Calculated properties

When lonsdaleite (C) is calculated with DFT (r2SCAN), the calculated VBM–CBM gap is 3.6 eV. When C (diamond) is measured, the band gap is 5.5 eV (indirect, CVD diamond, EELS). When MnSe [P$\bar{3}$m1] (biaxial ε$_{∥}$ = -1%, (0001) plane) is calculated with hybrid DFT (HSE06), the calculated VBM–CBM gap is 2.7 eV. Measurements on unstrained MnSe (NaCl type, Fm-3m) find a band gap of 2.5 eV. When ZnMg$_{5}$Se$_{4}$Te$_{2}$ [P3m1] is calculated with hybrid DFT (HSE06), the calculated VBM–CBM gap is 1.8 eV. We ran MS-B86bl on Co$_{2}$B$_{3}$ [P6$_{3}$/mmc] and found that its calculated VBM–CBM gap is 0.0 eV. When BeHg$_{2}$ZnTe$_{4}$ [R3m] is calculated with GW (G0W0 from r2SCAN), the calculated VBM–CBM gap is 1.1 eV. When In$_{3}$B$_{2}$AsSb$_{4}$ [Imm2] is calculated with r2SCAN+D3(BJ), the calculated VBM–CBM gap is 0.0 eV. We ran hybrid DFT (HSE06) on Sn$_{2}$Cd$_{3}$Se$_{2}$Te$_{3}$ [R$\bar{3}$m] and found that its calculated VBM–CBM gap is 0.0 eV. When Ti2WAl3 [Cmmm] is calculated with hybrid DFT (HSE06), the calculated VBM–CBM gap is 0.0 eV. When NbTi$_{2}$SiC$_{4}$ [P3m1] is calculated with hybrid DFT (HSE06), the calculated VBM–CBM gap is 0.0 eV. We ran mBEEF on Lu$_{3}$Ru$_{2}$Al [P4/mmm] and found that its calculated VBM–CBM gap is 0.0 eV. We ran hybrid DFT (HSE06) on Ca$_{3}$Ag$_{2}$In [P4/mmm] and found that its calculated VBM–CBM gap is 0.0 eV. When CdSnO$_{3}$ [R$\bar{3}$c] (+2% biaxial (0001) strain at constant perpendicular cell length) is calculated with DD-r2SCANH, the calculated VBM–CBM gap is 2.5 eV. In experiments on unstrained CdSnO3 (perovskite), the band gap is 3.0 eV.